Computed values

Formula; Case; Functional; Remark; Segregation energy from a substitutional site in bulk NiAl (negative if bound) [eV]
Ru substituting for Al at the coincidence interface of NiAl(110) with Si-terminated 3C-SiC(111); substituting for Al 3.1 Å from the interface plane, one solute atom per 1.16 nm², matched at 10:14 surface cells, rotated by 10.9°, SiC strained by 1.4% and -0.6%; r2SCAN; "not checked against measurements; an idealized interface, with no sites tried inside the SiC"; -0.76